Simulation summary

* polar o-phase (Pca21) HfO2 (100) film with 6 layers of metal ions and vacuum on both sides, polar axis c, 1×2 cell, bare, doped with 1 Y for Hf and 1 interstitial H per 51 Å² cell, dopants in the outermost cation layer: one-shot HSE06 on r2SCAN+rVV10 orbitals and geometries (remark: not checked against measurements; the doped film is only metastable; the k-mesh can miss a band edge) dopant-side surface ionization potential 7.11 eV, energy from the valence band maximum to the vacuum level at the far face 8.45 eV, dopant-side electron affinity 1.56 eV, surface electron affinity on the side of the slab furthest from the dopant atoms 2.90 eV, theoretical energy band gap (counting any surface states) 5.55 eV
* a free-standing (111) film of 6 cation layers cut from polar orthorhombic (Pca21) HfO2, polar axis c, with 1 × (OH⁻ added on the positive face and H⁺ added on the negative face), doped with 1 Si for Hf per 45 Å² cell, dopants in the middle layers: one-shot HSE06 on r2SCAN+rVV10 orbitals and geometries (remark: not checked against measurements; sensitive to the arrangement of H; the k-mesh can miss a band edge) ionization energy at the positive polar face 7.30 eV, E_vac − E_VBM at the negative polar surface 6.40 eV, EA (positive polar face) 1.93 eV, electron affinity (EA) on the face with negative polarisation charge 1.03 eV, theoretical energy band gap (counting any surface states) 5.37 eV
* polar o-phase (Pca21) ZrO2 (001) film with 6 layers of metal ions and vacuum on both sides, polar axis c, 1×2 cell, with 2 × (OH⁻ added on the positive face and H⁺ added on the negative face), doped with 2 Nd for Zr and 1 O vacancy per 53 Å² cell, dopants in the outermost cation layer at the polarization's positive face: one-shot HSE06 on r2SCAN+rVV10 orbitals and geometries (remark: not checked against measurements; includes a lasting rearrangement of the host; sensitive to the arrangement of H; the k-mesh can miss a band edge; 4f levels left out) ionization energy at the positive polar face 6.91 eV, E_vac − E_VBM at the negative polar surface 6.28 eV, EA (positive polar face) 1.94 eV, electron affinity (EA) on the face with negative polarisation charge 1.31 eV, theoretical energy band gap (counting any surface states) 4.98 eV
* polar o-phase (Pca21) ZrO2 (111) film with 6 layers of metal ions and vacuum on both sides, polar axis c, 1×2 cell, with 2 × (OH⁻ added on the positive face and H⁺ added on the negative face), doped with 2 La for Zr and 1 O vacancy per 92 Å² cell, dopants in the outermost cation layer at the polarization's positive face: one-shot HSE06 on r2SCAN+rVV10 orbitals and geometries (remark: not checked against measurements; sensitive to the arrangement of H; the k-mesh can miss a band edge) ionization energy at the positive polar face 7.14 eV, E_vac − E_VBM at the negative polar surface 7.05 eV, EA (positive polar face) 1.63 eV, electron affinity (EA) on the face with negative polarisation charge 1.54 eV, theoretical energy band gap (counting any surface states) 5.51 eV
* polar o-phase (Pca21) ZrO2 (100) film with 6 layers of metal ions and vacuum on both sides, polar axis c, 1×2 cell, bare, doped with 1 Hf for Zr per 51 Å² cell, dopants in the outermost cation layer: r2SCAN+rVV10 (remark: not checked against measurements; the doped film is only metastable; the k-mesh can miss a band edge) dopant-side surface ionization potential 7.56 eV, energy from the valence band maximum to the vacuum level at the far face 7.51 eV, dopant-side electron affinity 3.61 eV, surface electron affinity on the side of the slab furthest from the dopant atoms 3.57 eV, theoretical energy band gap (counting any surface states) 3.94 eV
* free-standing Al2O3(010) (θ parent phase, C2/m, thickness of 7 cation layers), indexed on a 11.8 × 2.9 × 5.6 Å cell, bare: r2SCAN+rVV10 (remark: not checked against measurements; the k-mesh can miss a band edge) ionization energy averaged over both surfaces 7.29 eV, electron affinity referenced to the mean vacuum level of the two surfaces 3.66 eV
* unsupported (110) slab of rutile TiO2 (space group P42/mnm) containing 4 cation layers, 2×1 cell, with 1 × (3 O replaced by 2 N) on each face per 38 Å² cell: HSE06 on r2SCAN+rVV10 geometries (remark: not checked against measurements; the k-mesh can miss a band edge) ionization energy averaged over both surfaces 7.19 eV, electron affinity referenced to the mean vacuum level of the two surfaces 3.87 eV, theoretical energy band gap (counting any surface states) 3.32 eV
* polar o-phase (Pca21) ZrO2 (001) film with 6 layers of metal ions and vacuum on both sides, polar axis c, 1×2 cell, with 2 × (OH⁻ added on the positive face and H⁺ added on the negative face), doped with 1 Ba for Zr and 1 O vacancy per 53 Å² cell, dopants in the outermost cation layer at the polarization's positive face: r2SCAN+rVV10 (remark: not checked against measurements; includes a lasting rearrangement of the host; sensitive to the arrangement of H; the k-mesh can miss a band edge) ionization energy at the positive polar face 6.75 eV, E_vac − E_VBM at the negative polar surface 5.54 eV, EA (positive polar face) 2.91 eV, electron affinity (EA) on the face with negative polarisation charge 1.70 eV, theoretical energy band gap (counting any surface states) 3.84 eV